compound; symmetry; system; functional; remark; isotropic hyperfine coupling constant of ¹⁷⁷Hf [MHz]; dipolar ¹⁷⁷Hf hyperfine coupling constant T (A∥ = a_iso + 2T) [MHz]
monoclinic HfO₂; #14; yttrium-indium pair (Y_Hf–In_Hf), charge -1, spin 1/2, about C1 symmetry, nucleus: Hf with 7 O at 2.06 to 2.16 Å, 2.1 Å from the atom with the most spin; DD-PBE0 on HSE06 geometries; "this charge is never the stable one; the isotropic part lacks core polarization"; -21.1; -0.66